Task: estimate the r²SCAN result for orthorhombic ZrNiIr (Imma).
Answer: elastic constant (C44) 105 GPa, elastic constant (C55) 122 GPa and elastic constant (C66) 74.4 GPa

Q: What does r2SCAN+rVV10 give for tetragonal K4TlCl5 (I4/m)?
A: The elastic constant (C11) is 46.4 GPa, the elastic constant (C12) is 12.7 GPa, the elastic constant (C13) is 6.1 GPa, the elastic constant (C33) is 53.0 GPa, the elastic constant (C44) is 5.1 GPa and the elastic constant (C66) is 11.8 GPa.